Within r2SCAN+rVV10, CdI2-type zirconium(IV) selenide is found to have a theoretical density of 5.38 g/cm³, an E_hull (compound itself excluded from the hull) of -127 meV per atom and a cohesive energy per atom of 5.36 eV per atom. Experimentally, ZrSe2 (P-3m1) has a density of 5.47 g/cm³ and a cohesive energy of 5.09 eV per atom (heats of formation). cubic Fe2Al3Si (Fd-3m) was studied in r2SCAN meta-GGA, where its theoretical density equals 4.75 g/cm³, its E_hull (compound itself excluded from the hull) equals 8 meV per atom, its cohesive energy per atom equals 4.38 eV per atom and its total DOS at the Fermi energy equals 0.32 per eV per atom. Within r2SCAN+rVV10, monoclinic SbS2 (C2/m) is found to have a theoretical density of 4.30 g/cm³, an E_hull (compound itself excluded from the hull) of 7 meV per atom and a cohesive energy per atom of 3.24 eV per atom. Within r2SCAN+U, rhombohedral FeSb3(PO4)6 (R3) is found to have a theoretical density of 3.69 g/cm³ and an E_hull (compound itself excluded from the hull) of -13 meV per atom.